Task: estimate the ωB97M-V/SMD//B3LYP-D4 result for the combined attack of HF and H3O⁺ in water that cleaves the Ti–N bond of the oxidized titanium nitride surface model Ti(OH)3-NH2 (3 further explicit waters, etchant at 1 mol/L, its parts already together, an alternative to the lowest path found, a path on which the metal first binds the new group) (remark: this method missed its lab check; the metal has fewer neighbors than in many solids, so may react far more easily than its film; the metal may hold too few waters; ωB97M-V's barriers on metals are below measured ones).
Answer: Gibbs free energy of activation ΔG‡ at 25 °C for the greatest climb from the reactants or any previously reached minimum 43.3 kJ/mol

Q: What does r2SCAN on HSE06 geometries give for Rh on Si's site in 3C-SiC (space group F-43m) (3C polytype, charge -1, spin 1, about Cs symmetry, nucleus: C with 3 Si at 1.84 to 1.87 Å and 1 Rh at 2.02 Å, 2.02 Å from the atom with the most spin, the lower in isotropic coupling's size of 2 such) (remark: the ground state is unsure)?
A: The spin density integrated over the atom's Voronoi cell is 0.101 electrons.

Q: What does DFT (PBEsol) give for rock-salt MgO with 1 Zr for Mg and 2 Li for Mg in 16 formula units (lowest arrangement found, stress-free, space group Cm, pseudocubic axes a ≤ b ≤ c) (remark: the same calculation in PBEsol on the r2SCAN+rVV10 structure missed its lab check)?
A: The a-axis high-frequency permittivity ε_∞ is 3.37, the optical dielectric constant along the b axis is 3.36 and the high-frequency dielectric constant along c is 3.37.

Task: estimate the r2SCAN+rVV10 result for the reaction O-H* + O-GeMe3* → (O)2GeMe2* + CH4 (later ligand exchange; following O-H* + GeMe4 → O-GeMe3* + CH4; the grafted Ge is bonded to one O of the surface) on OH-terminated amorphous SiO2 (4.1 OH nm⁻²) (1.45 nm² cell) (remark: this method missed its lab check on barriers; one patch of a glass that a learned potential made).
Answer: barrier height ΔE‡ 2.12 eV and reverse barrier from the adsorbed products 2.47 eV

Task: estimate the TASK on r2SCAN geometries result for anatase TiO2 (I41/amd) doped with H on 0.781% of the O sites (4.6×10²⁰ cm⁻³) (periodic array of neutral dopants, at the undoped r2SCAN lattice, no spin-orbit coupling) (remark: the same calculation in HSE06 missed its lab check).
Answer: conductivity effective mass along c (pristine host, rigid-band model, same electron density) 5.26 m₀ and m_opt,⊥c (undoped host, RBA, matched electron concentration) 0.570 m₀

Q: What does optB88-vdW//rev-vdW-DF2 give for an adlayer of atomic Al on Al/Cu-terminated θ-CuAl2(101) (1.41 nm² cell) (remark: not checked against measurements)?
A: The average formation energy per adsorbate at a coverage of 0.7 nm⁻², relative to bulk Al is 0.02 eV, the average formation energy per adsorbate at a coverage of 2.1 nm⁻², relative to bulk Al is -0.10 eV, the average formation energy per adsorbate at a coverage of 4.3 nm⁻², relative to bulk Al is -0.12 eV, the average formation energy per adsorbate at a coverage of 12.8 nm⁻², relative to bulk Al is -0.09 eV and the average formation energy per adsorbate at a coverage of 14.9 nm⁻², relative to bulk Al is -0.05 eV.

Q: What does PBEsol on HSE06 geometries give for Ti on Hf's site in HfSiO4 (space group I41/amd) (charge -1, spin 1/2, about D2d symmetry, nucleus: Si with 4 O at 1.61 to 1.63 Å, 3.6 Å from the atom with the most spin, mean of 4 alike)?
A: The spin density integrated over the atom's Voronoi cell is 0.003 electrons.

Q: What does r2SCAN ΔSCF on r2SCAN+rVV10 geometries give for a Br atom (bonded to 3 Co of the surface; one of 2 alike) of reacted Br2 (split into 2 × Br (on Co)) on clean Co(0001) surface (coverage 1.19 per nm²) (remark: not checked against measurements; other products may be lower)?
A: The Br 3d5/2 XPS BE shift (ref. Br bonded to Br in Br2 gas, adsorbate-free surface WF added) is -3.43 eV, the bromine 3d5/2 binding energy shift excluding final-state relaxation (measured from Br bonded to one neighbouring Br in Br2 vapour, aligned to the vacuum level by adding the adsorbate-free work function) is -0.20 eV and the core-hole relaxation part of the work-function-corrected ΔE_B(Br 3d5/2) w.r.t. Br bound to a neighbouring Br in gas-phase Br2 (adsorbate-free surface's φ added) is -3.23 eV.

Q: What does r2SCAN+rVV10 give for the reaction Na-O + H2 → Na-H + H-O of one molecule with one Na-O bond in amorphous phase of Na2Si2O5 (at one 2.24 Å bond picked as typical, with the attacked Na bonded to 5 O, and the leaving O to 1 Si and 3 Na at angles of 86°, 116° and 120° to the bond) (remark: a learned potential made the glass)?
A: The calculated E_g (Γ point, unreacted cell without the molecule) is 4.21 eV and the calculated Γ–Γ gap of the periodic cell at the reactant-complex geometry is 3.88 eV.

Q: What does DFT (PBEsol) give for Si GB diffusion, Σ13 (510)[001] symmetric tilt boundary in bcc Mo (remark: the same calculation in r2SCAN missed its lab check; may depend on the cell's width)?
A: The sum of migration energy along [1-50] and any defect formation energy is 4.28 eV, the activation energy in the easiest direction minus the bulk value is -1.62 eV and the activation enthalpy of s·δ·D_gb relative to volume diffusion, lowest-energy direction is -2.54 eV.

Q: What does DFT (r2SCAN) give for a regular Si-Si bond near the interface of SiO2 on relaxed Si0.75Ge0.25(001) (0.7 Å into the Si0.75Ge0.25 from interface 2, at a site bonded to 1 O + 3 Si, Fermi level at the VBM of Si0.75Ge0.25) (remark: one site in one model; not checked against measurements)?
A: The energy to form charge state 0 from the neutral as-built site is 0.00 eV.

Task: estimate the harmonic transition-state theory on r2SCAN+rVV10//rev-vdW-DF2 result for Ru(CH3NC(CH3)NCH2)* → Ru* + CH3NC(CH3)NCH2* over the Al/Ru-terminated RuAl (110) surface (remark: the same calculation in rev-vdW-DF2 missed its lab check on barriers; the saddle has no imaginary mode on a rigid slab; the slab's lower magnetic state isn't used).
Answer: log10 of the forward rate coefficient in s⁻¹ at 200 °C 2.6, log10 of the forward rate coefficient in s⁻¹ at 300 °C 4.3, log10 of the forward rate coefficient in s⁻¹ at 400 °C 5.4 and log10 of the reverse reaction rate per site in s⁻¹ at unit coverages and 300 °C 5.0

Task: estimate the DFT (r2SCAN) result for interstitial P in NiSi (space group Pnma) (most stable site, P takes a site of Si and pushes that atom out, P next to 5 Ni and 2 Si, one Si atom moved from its own site to a site of Ni, host Ni displaced off the lattice sites).
Answer: P Bader charge -0.69 e and QTAIM atomic basin volume of P 14.9 Å³

Task: estimate the r2SCAN+rVV10//rev-vdW-DF2 result for the reaction Pt(PF3)* → Pt* + PF3* on Si-terminated PtSi(011) (axes b < a < c) precovered with 10.1 Si per nm² (1.58 nm² cell) (remark: the same calculation in rev-vdW-DF2 missed its lab check on clean surfaces' barriers; the saddle has no imaginary mode on a rigid slab; it binds differently on the clean surface).
Answer: change in apparent activation energy relative to the clean surface, both measured from the gas phase -0.89 eV

Task: estimate the G0W0@ωB97X-D3(BJ)//ωB97X-D3(BJ) result for gaseous GaMe2(SH) (name: dimethyl(sulfanyl)gallium).
Answer: negative of the energy of occupied level 1 relative to vacuum, counted from the highest, degenerate levels grouped 9.7 eV

Q: What does HSE06 + transition-state theory with a kT/h prefactor give for a regular Si-Si bond near the interface of SiO2 on relaxed Si0.5Ge0.5(001) (0.7 Å into the Si0.5Ge0.5 from interface 2, total charge +1, reaction: Si-H-Si → Si-Si + H on a nearby anion) (remark: one path at one site in one model; the products have a lower arrangement; not checked against measurements)?
A: The log10 k_−1 (k_−1 in s⁻¹, reverse step, ZPE-corrected) at 125 °C is -2.9 and the log10 k_−1 (k_−1 in s⁻¹, reverse step, ZPE-corrected) at 400 °C is 3.8.

Q: What does DFT (r2SCAN) give for Ca on Hf's site next to Nb on Hf's site in monoclinic HfO2 (space group P21/c) (charge -1)?
A: The Q_O (Bader, single atom at r = 1.3 Å from the defect centre) is -1.22 e, the Q_O (Bader, single atom at r = 1.4 Å from the defect centre) is -1.19 e, the Q_O (Bader, single atom at r = 2.4 Å from the defect centre) is -1.24 e, the Q_O (Bader, single atom at r = 2.6 Å from the defect centre) is -1.28 e, the Q_O (Bader, single atom at r = 2.7 Å from the defect centre) is -1.34 e and the Q_O (Bader, single atom at r = 2.8 Å from the defect centre) is -1.34 e.

Q: What does DFT (r2SCAN) give for a Ga atom (bonded to 4 O; 3.78 Å from the defect) at an O vacancy holding two H (charge +2; as one H on metal and a hydroxyl; the missing O was bonded to 4 Zn; nearest metals Zn at 1.8 Å, Zn at 1.9 Å, Zn at 2.1 Å, Zn at 2.4 Å and Zn at 3.4 Å) in a-GaZnO (Ga:Zn = 1:2) (remark: not checked against measurements; a learned potential made the glass; without the cell's charged background, about 0.2 eV higher per unit of positive charge; with the core hole its sign may differ)?
A: The initial-state Ga 1s core-level binding energy shift relative to the Ga average in the defect-free film is -0.31 eV and the initial-state chemical shift of the Ga 1s XPS binding energy from the same atom's defect-free value is -0.28 eV.

Task: estimate the hybrid DFT (HSE06) result for P on In's site next to a vacancy of In in zinc-blende InP (space group F-43m) (charge 0, spin 1/2, about Cs symmetry, nucleus: P with 3 In at 2.55 to 2.56 Å, with the most spin) (remark: a lower, rearranged state exists; the isotropic part lacks core polarization).
Answer: ³¹P isotropic hyperfine interaction a_iso 285 MHz and ³¹P anisotropic hyperfine coupling constant b (A∥ = a + 2b) 239 MHz

Task: estimate the HISS result for a C-for-N substitution paired with an Al-site vacancy in wurtzite AlN (net spin 0 μB at charge 0 and 1 μB at charge -1, in a metastable form at charge 0) (remark: one charge is never the lowest (negative U); the same atoms are lower as another defect; a lower electronic state was found; such values missed their lab check).
Answer: classical (Franck-Condon) emission energy for radiative electron capture at charge 0 5.60 eV and vertical hole photoionization energy of the defect in charge state 0 1.02 eV

Task: estimate the r2SCAN on r2SCAN+rVV10 geometries result for a surface Ti atom (bonded to H and 5 N; 0.1 Å above the adsorbate-free surface's top heavy atom) beside the adsorbed product of the step BH3 → BH2* + H* on clean TiN(100) (coverage 0.86 per nm²) (remark: the product may have lower forms).
Answer: ground-state QTAIM charge of Ti 1.88 e and atoms-in-molecules (AIM) charge on Ti with the core vacancy present and its charge counted 1.49 e

Task: estimate the LAK on r2SCAN geometries result for an O atom (bonded to 2 In, 1 Ga and 1 Zn; 3.38 Å from the defect) at an O vacancy (charge +2; the missing O was bonded to 1 In and 3 Zn; nearest metals Zn at 2.0 Å, Zn at 2.5 Å, In at 2.5 Å, Zn at 2.9 Å and Zn at 3.2 Å) in underdense amorphous InGaZnO4 of density 4.75 g/cm³ (remark: such values missed their lab check; a learned potential made the glass).
Answer: ¹⁷O quadrupole coupling constant (C_Q) 3.37 MHz

Task: estimate the r2SCAN+rVV10 result for an O atom (bonded to H and C, and to Zn of the surface; donating an H bond to O) of intact adsorbed EtOH on bare wurtzite ZnO(10-10) (coverage 0.75 per nm²).
Answer: bond length d(O-H) 1.02 Å, bond length d(O-C) 1.44 Å, adsorbate–surface O–Zn bond length 2.02 Å, length of the hydrogen bond donated to oxygen, measured between H and the acceptor 1.54 Å and perpendicular height above the outermost heavy atom of the adsorbate-free substrate 1.6 Å

Task: estimate the DFT (PBEsol) result for polar orthorhombic Hf0.5Zr0.5O2 (S.G. 29, Pca21), 3.12% O site vacancies, uncompensated ((001) film at -2% biaxial strain, one quasi-random Hf16Zr16O62 cell, uniform polarization reversal with the polar and spacer layers swapping roles) (remark: not checked against measurements).
Answer: energy of the switched state referenced to the as-built state, dopants staying on the same sites 10.5 meV per formula unit and c-axis spontaneous polarization, half the polarization change on switching 61.3 μC/cm2

Task: estimate the DFT (r2SCAN) result for a C-for-N substitution paired with antisite Si on the N sublattice in β-Si3N4 (in its lowest form at each charge) (remark: the pair may not be bound; not checked against measurements).
Answer: relaxation volume for q = -2, E_F at the VBM 16.1 Å³, relaxation volume ΔV_rel of the -2 charge state, Fermi energy at the conduction band edge 11.5 Å³, dΔE_f/dε for (001) in-plane biaxial strain (positive in tension), q = -2, ε_F = 0 at the VBM -327 meV/%, lowest slope of formation energy vs. tensile strain among defect orientations, uniaxial stress along [100], charge -2, Fermi level at the valence band maximum -261 meV/% and formation energy change per unit tensile strain under [100] uniaxial stress, highest value over orientations, q = -2, E_F at the valence band maximum 140 meV/%

Q: What does hybrid DFT (HSE06) give for a Pt-for-Mg substitution in cubic ordered Mg0.25Zn0.75Se (space group P-43m, cubic) (an ordered alloy)?
A: The zero-phonon line (ZPL) for hole capture at q = -1 is 1.78 eV, the lattice reorganization energy λ (h⁺ capture, initial q = -1) is 0.35 eV, the mean phonon energy of the q → q + 1 hole-capture transition with q = -1 is 18 meV, the lower-bound estimate of the Huang–Rhys parameter S for hole trapping in charge state -1 is 19.7, the classical activation energy for non-radiative capture of a hole by the defect with charge -1 is 1.43 eV and the emission peak energy for radiative hole capture in charge state -1 is 1.42 eV.

Task: estimate the PBEsol on r2SCAN geometries result for Bi migration by the vacancy mechanism in ZrC (space group Fm-3m) (on Zr's site, paired with a vacancy of Zr) (remark: not checked against measurements; an upper bound; a lower path may be missing; activation energies built on it missed their lab check).
Answer: 3D migration barrier 6.33 eV and maximum saddle-point energy of the dopant-moving jumps, with the lowest dopant–vacancy pair as zero 5.02 eV

Task: estimate the G0W0@ωB97X-D3(BJ)//ωB97X-D3(BJ) result for gaseous PtF (name: platinum monofluoride) (remark: not checked against measurements).
Answer: negative of the energy of occupied level 7 relative to vacuum, counted from the highest, degenerate levels grouped 14.4 eV, negative of the energy of occupied level 8 relative to vacuum, counted from the highest, degenerate levels grouped 14.8 eV and negative of the energy of occupied level 9 relative to vacuum, counted from the highest, degenerate levels grouped 34.1 eV

Q: What does hybrid DFT (HSE06) give for a Pt-for-Ba substitution in rhombohedral BaTiO3 (space group R3m, rhombohedral) (remark: spin-orbit coupling matters here, and is left out; less sure for a partly filled d or f shell; the host's gap is unsure)?
A: The (+2/+1) CTL above the VBM is 1.42 eV, the (+2/+1) CTL below the CBM is 2.74 eV, the (+1/0) CTL above the VBM is 1.70 eV and the donor ionization energy (+1/0) is 2.46 eV.

Task: estimate the TASK on r2SCAN+rVV10 geometries result for 2H-MoTe2 (P63/mmc) with I on 1% of the Te sites (2.6×10²⁰ cm⁻³) (bulk layered crystal, periodic array of neutral dopants, at the undoped r2SCAN+rVV10 lattice, no spin-orbit coupling) (remark: the same calculation in HSE06 missed its lab check; the sampled k-points may miss some valleys).
Answer: optical m* for n-type carriers 0.677 m₀ and ħω_p 0.727 eV

Task: estimate the r2SCAN+rVV10 result for an isolated W adatom on graphene (unreacted with the surface) (remark: this method missed its lab check).
Answer: adatom adsorption energy vs. free atom, sign chosen so that positive means bound 0.58 eV

Q: What does DFT (r2SCAN) give for Cd on Ga's site next to Cd on Ga's site in wurtzite GaN (space group P63mc) (in its lowest form at each charge) (remark: the spin is unsure; not checked against measurements)?
A: The lowest principal elastic dipole moment at charge +1 and E_F = E_v (positive sign: defect expands the lattice) is 17.3 eV, the middle eigenvalue of the elastic dipole tensor, charge state +1, E_F at the valence band maximum (positive for lattice expansion) is 21.2 eV and the maximum eigenvalue of the elastic dipole tensor P_ij for q = +1 and E_F = E_VBM (positive = expansive) is 21.7 eV.